Computed values

With PET-OMat-S (machine-learned potential), we obtain for Cu3NbSe4 [I-42m, No. 121] a B_0 of 64 GPa.
With SevenNet-l3i5 (machine-learned potential), we obtain for Li2CaMgCl6 [R3, No. 146] a B_0 of 31 GPa.